TiFe2Ir [P4/mmm]; r²SCAN; electrons per atom (filled shells, Ti 3d) 2.9; band centre from the Fermi level (filled shells, Ti 3d) -2.76 eV; electrons per atom (filled shells, Fe 3d) 6.7; band centre from the Fermi level (filled shells, Fe 3d) -2.81 eV; electrons per atom (filled shells, Ir 5d) 8.1; band centre from the Fermi level (filled shells, Ir 5d) -3.52 eV
Ba2Cu2SbO6 [C2/m]; r2SCAN+U; mean Bader charge (Ba) 1.58 e; mean Bader charge (Cu) 0.82 e; mean Bader charge (Sb) 3.01 e; mean Bader charge (O) -1.30 e
K2CoSe2 [Ibam]; r2SCAN+rVV10; field gradient Vzz (K) -1.07 ×10²¹ V/m²; field gradient's asymmetry (K) 0.56; quadrupole coupling size (K) 1.57 MHz; highest NQR line (K) 0.823 MHz; field gradient Vzz (Co) -1.16 ×10²¹ V/m²; field gradient's asymmetry (Co) 0.94
HfRhIr2 [P4/mmm]; r²SCAN; states at Fermi level with spin-orbit coupling 0.69 per eV per atom; cohesive energy with spin-orbit coupling 6.84 eV/atom
Y5Ag2 [C2/c]; r²SCAN; states at the Fermi level 0.80 per eV per atom
Mn(HSO4)2 [P2_1/c]; r2SCAN+SOC; magnetic anisotropy constant 0.032 MJ/m³; magnetic anisotropy energy 0.031 meV per magnetic atom
CaScZn2 [P4/mmm]; r²SCAN; wavelength (dip in reflectance) 630 nm; reflectance (dip in reflectance) 41 %
Ca3Fe2W2O12 [Pm]; r2SCAN+U; nearest neighbours (W–O) 1.83 Å; nearest neighbours (Fe–O) 1.99 Å; nearest neighbours (Ca–O) 2.31 Å
NbAlB4 [P6/mmm]; r²SCAN; mean Bader charge (Nb) 1.31 e; mean Bader charge (Al) 2.35 e; mean Bader charge (B) -0.92 e
CaSe2O5 [C2/c]; r²SCAN; nearest neighbours (Se–O) 1.66 Å; nearest neighbours (Ca–O) 2.31 Å
Ta3Ru4Ga [P4/mmm]; r²SCAN; absorption of a small sphere in water (400 to 700 nm) 7.2 μm²/μm³; absorption of a small sphere in water (700 to 1350 nm) 3.8 μm²/μm³
MoRh2B4 [Immm]; r²SCAN; field gradient Vzz (Mo) 4.44 ×10²¹ V/m²; field gradient's asymmetry (Mo) 0.01; quadrupole coupling size (Mo) 2.36 MHz; highest NQR line (Mo) 0.709 MHz; field gradient Vzz (Rh) 3.21 ×10²¹ V/m²; field gradient's asymmetry (Rh) 0.28